{"formula": "Pb₂MgReO₆", "sg": "Fm3̄m, #225", "xc": "r2SCAN", "shear modulus G [GPa]": 66, "Young's modulus [GPa]": 171}
{"formula": "Li9Ag4", "sg": "Fmm2", "xc": "r2SCAN", "shear modulus G [GPa]": 15, "Young's modulus [GPa]": 38}
{"formula": "Zr₇Se", "sg": "Fm3̄m, #225", "xc": "r2SCAN", "shear modulus G [GPa]": 32, "Young's modulus [GPa]": 87}
{"formula": "Re₂C", "sg": "Pbcn, #60", "xc": "r2SCAN", "shear modulus G [GPa]": 132, "Young's modulus [GPa]": 353}
{"formula": "ordered W₀.₅Mo₀.₅Si₂", "sg": "P4/mmm, #123", "xc": "r2SCAN", "shear modulus G [GPa]": 203, "Young's modulus [GPa]": 469}
{"formula": "HfTi₂Ge", "sg": "Cmcm, #63", "xc": "r2SCAN", "shear modulus G [GPa]": 74, "Young's modulus [GPa]": 186}
{"formula": "Pb₁₅BiSe₁₆", "sg": "Im3̄m, #229", "xc": "r2SCAN+rVV10", "shear modulus G [GPa]": 23, "Young's modulus [GPa]": 60}
{"formula": "calcium indium sulfide", "sg": "Pnma, #62", "xc": "r2SCAN+rVV10", "shear modulus G [GPa]": 33, "Young's modulus [GPa]": 87}
{"formula": "HfTa₃N₆", "sg": "P2₁/m, #11", "xc": "r2SCAN", "shear modulus G [GPa]": 178, "Young's modulus [GPa]": 452}
{"formula": "Sr₂GaSi", "sg": "Amm2, #38", "xc": "r2SCAN+rVV10", "shear modulus G [GPa]": 31, "Young's modulus [GPa]": 75}
{"formula": "LaMg₃Rh", "sg": "P2₁/m, #11", "xc": "r2SCAN", "shear modulus G [GPa]": 20, "Young's modulus [GPa]": 52}
{"formula": "AgZn₂InS₄", "sg": "I4̄2m, #121", "xc": "r2SCAN+rVV10", "shear modulus G [GPa]": 22, "Young's modulus [GPa]": 61}
{"formula": "LaCuZnP₂", "sg": "P3m1, #156", "xc": "r2SCAN", "shear modulus G [GPa]": 40, "Young's modulus [GPa]": 104}
{"formula": "indium oxide fluoride", "sg": "Fddd, #70", "xc": "r2SCAN", "shear modulus G [GPa]": 64, "Young's modulus [GPa]": 170}
{"formula": "Ti₄Ni₂P₃", "sg": "Amm2, #38", "xc": "PBEsol", "shear modulus G [GPa]": 111, "Young's modulus [GPa]": 280}
{"formula": "Zr₇N₈", "sg": "P1̄, #2", "xc": "PBEsol", "shear modulus G [GPa]": 155, "Young's modulus [GPa]": 383}
{"formula": "BaPd₂GeAs", "sg": "I4/mmm, #139", "xc": "r2SCAN", "shear modulus G [GPa]": 36, "Young's modulus [GPa]": 94}
{"formula": "Sc₂Zr₃C₄", "sg": "C2/m, #12", "xc": "r2SCAN", "shear modulus G [GPa]": 118, "Young's modulus [GPa]": 284}
{"formula": "V₈C₇", "sg": "P4₃32, #212", "xc": "PBEsol", "shear modulus G [GPa]": 196, "Young's modulus [GPa]": 473}
{"formula": "LaPd₃O₄", "sg": "Pm3̄n, #223", "xc": "r2SCAN", "shear modulus G [GPa]": 44, "Young's modulus [GPa]": 121}
{"formula": "Zr₂Rh₃Pd₃", "sg": "Pmmm, #47", "xc": "r2SCAN", "shear modulus G [GPa]": 96, "Young's modulus [GPa]": 248}
{"formula": "ZnMoB₄C₁₆N₁₆", "sg": "P3̄m1, #164", "xc": "r2SCAN+rVV10", "shear modulus G [GPa]": 9, "Young's modulus [GPa]": 23}
{"formula": "L12 VIr₃", "xc": "r2SCAN", "shear modulus G [GPa]": 234, "Young's modulus [GPa]": 574}
{"formula": "Sr₂ZnGe₂O₇", "sg": "P4̄2₁m, #113", "xc": "r2SCAN+rVV10", "shear modulus G [GPa]": 39, "Young's modulus [GPa]": 102}
{"formula": "Cu₆CdO₈", "sg": "Fm3̄m, #225", "xc": "r2SCAN", "shear modulus G [GPa]": 44, "Young's modulus [GPa]": 119}
{"formula": "Hf₆CoBi₂", "sg": "P6̄2m, #189", "xc": "r2SCAN+rVV10", "shear modulus G [GPa]": 70, "Young's modulus [GPa]": 177}
{"formula": "molybdenum boron carbide", "sg": "Cmcm, #63", "xc": "r2SCAN", "shear modulus G [GPa]": 196, "Young's modulus [GPa]": 491, "measured": "Young's modulus 460 GPa (orthorhombic)"}
{"formula": "Ag16Cd7Ge8WTe8Se24", "sg": "P1", "xc": "r2SCAN+rVV10", "shear modulus G [GPa]": 11, "Young's modulus [GPa]": 29}
{"formula": "AgCuHgSiS₄", "sg": "I4̄, #82", "xc": "r2SCAN", "shear modulus G [GPa]": 22, "Young's modulus [GPa]": 61}
{"formula": "Sc₃InO₂", "sg": "Pmmn, #59", "xc": "r2SCAN", "shear modulus G [GPa]": 31, "Young's modulus [GPa]": 82}
{"formula": "LaSc₄Au₅", "sg": "P4/mmm, #123", "xc": "r2SCAN+rVV10", "shear modulus G [GPa]": 39, "Young's modulus [GPa]": 104}
{"formula": "Sc₅Se₇", "sg": "C2/m, #12", "xc": "r2SCAN", "shear modulus G [GPa]": 39, "Young's modulus [GPa]": 99}